We ran LAK with a full core hole on r²SCAN geometries on an O atom (neighbours Zn at 1.95 Å (which has 4 O), In at 2.05 Å (5 O), In at 2.07 Å (5 O)) in underdense amorphous InGaZnO4 of density 5.24 g/cm³ (no defects, quench #1, broadening = 1 eV, energy calibrated to expt. ZnO peak) (remark: not checked against measurements; a learned potential made the glass) and found that its X-ray absorption cross-section σ at O K-edge peak 1 of 3 is 0.94 Mb, its σ_abs at O K-edge peak 2 of 3 is 0.73 Mb and its peak absorption cross section σ_peak at the oxygen K edge (3rd peak out of 3) is 0.69 Mb.

When SiH3SiH2* dissociation into SiH3* and SiH2* on Ru(0001) is calculated with rev-vdW-DF2 (remark: this method missed its lab check; an adsorbate has partly split), the energy barrier for the surface reaction from the adsorbed initial state is 0.30 eV.

We ran optB88-vdW//rev-vdW-DF2 on the elementary step cyclo[C(CH2)CHCHCHCH]* + O* -> cyclo[C(CH2)CCHCHCH]* + OH* on the Pt(111) surface (remark: not checked against measurements) and found that its reaction energy relative to isolated adsorbed species, without coadsorbate interactions is 0.91 eV.

When a Ga atom (bonded to 4 O; 2.92 Å from the defect) at interstitial H (charge -1; as a hydroxyl; nearest metals In at 2.7 Å, In at 2.8 Å, In at 2.9 Å, Ga at 2.9 Å and Zn at 3.1 Å) in amorphous phase of In-Ga-Zn-O with 3:1:1 cation stoichiometry is calculated with r²SCAN (remark: such values missed their lab check; a learned potential made the glass; it may ionize in a larger cell; metals trap two of the electrons, and in HSE06 such forms are almost never as stable as charge +1; includes a lasting rearrangement of the glass), the C_Q (e²qQ/h) of ⁷¹Ga is -11.3 MHz and the EFG tensor asymmetry is 0.64.